Simulation summary

formula & symmetry & system & functional & remark & result \\
\hline
adsorbed layer of atomic oxygen on the Si-terminated ZrSi$_2$(021) surface & - & axes c < a < b, 9.8 O atoms/nm² & r2SCAN+rVV10 on rescaled rev-vdW-DF2 geometries & the same calculation in rev-vdW-DF2 missed its lab check on pure metals & mean adsorption energy per O atom (O taken from gaseous H2O minus H2, negative if exothermic) -1.42 eV \\
amorphous In-Ga-Zn oxide (In:Ga:Zn = 3:1:1) & - & O atom (bonded to 3 In; to 4 In without the defect; 2.68 Å from the defect) at an O vacancy holding one H (charge -1; as H on metal; the missing O was bonded to 2 In and 2 Zn; nearest metals Zn at 1.7 Å, In at 2.2 Å, Zn at 2.3 Å, In at 2.6 Å and Zn at 3.7 Å) & r2SCAN & such values missed their lab check; a learned potential made the glass; it may ionize in a larger cell; metals trap two of the electrons, and in HSE06 such forms are almost never as stable as charge +1 & quadrupole coupling C_Q of ¹⁷O 5.89 MHz; field-gradient asymmetry η 0.40 \\
GaF$_3$(01$\bar{1}$2) carrying one additional GaF$_3$ formula unit & - & reaction Ga* + F* + CH3OH(g) → Ga(OCH3)* + HF(g) at the added Ga atom (originally bonded to 6 F), simulation cell with a 2.01 nm² cross-section parallel to the surface & RPBE//r2SCAN+rVV10 & not checked against measurements; a state may be metastable & reaction energy of the ligand's uptake -0.06 eV \\
hexagonal La2O3 & P-3m1 & Hf on La's site next to a vacancy of O, charge -2, spin 3/2, on the O site with 4 La at a mean 2.39 Å, about C3v symmetry, nucleus: La with 6 O at 2.39 to 2.97 Å, with the most spin, mean of 3 alike & PBEsol on HSE06 geometries & hardly checked against measurements for such a metal; the ground state is unsure; the orbital term is left out, and may be large; the isotropic part lacks core polarization & isotropic ¹³⁹La hyperfine coupling a 47.4 MHz; axial ¹³⁹La hyperfine coupling b (A∥ = a + 2b) 5.39 MHz \\
pristine ruthenium (0001) substrate & - & Cl atom (bonded to Hf, and to Ru of the surface; one of 2 alike) of intact adsorbed HfCp2Cl2, surface coverage 0.99 nm⁻² & RPBE ΔSCF on r2SCAN+rVV10 geometries & its lab check passed, but had no case like this; partly dissociated, with a bond stretched by over 18% & core-level Cl 2p3/2 binding energy (from the Fermi level, calibrated to one measured line) 198.79 eV \\
loss of one N atom from adsorbed N$_2$O to the Rh(111) surface, leaving NO* and N*, at a chlorine precoverage of 6.0 atoms per nm² & - & 1.01 nm² of surface per periodic cell & harmonic transition-state theory on r2SCAN+rVV10//rev-vdW-DF2 & the same calculation in rev-vdW-DF2 missed its lab check on clean surfaces' barriers; the barrier may be too high, as the path starts above the reactants' lowest state; the slab's lower magnetic state isn't used & log10 of the forward rate constant in s⁻¹ (200 °C) 4.7; log10 of the forward rate constant in s⁻¹ (300 °C) 6.0; log10 of the forward rate constant in s⁻¹ (400 °C) 6.9; log10 of the backward rate constant in s⁻¹ (300 °C, per site at unit coverages) -2.4; log10 of the reaction probability per collision from the gas (300 °C, if the layer doesn't block it) -4.0 \\
the aqueous cleavage of the Si-C bond of Si(OH)3-CH3 (a cluster model of a low-k organosilicate) by water & - & no further explicit waters, etchant at 1 mol/L, direct path with no adduct & ωB97M-V/C-PCM//B3LYP-D4 & this method missed its lab check & Gibbs energy barrier at 25 °C (largest rise from the reactants or any minimum reached first) 211.0 kJ/mol; log10 of the Eyring rate per bond in s⁻¹ (25 °C, in pure water) -24.2 \\
Y in place of Ga at the 180° domain wall on (11-20) in wurtzite GaN & - & the armchair inversion boundary, charge 0, one defect per 114 Å² of wall & r2SCAN+rVV10 & not checked against measurements & binding energy to the wall (positive if they attract) 0.128 eV; size of its energy difference between the two domains 0.000 eV \\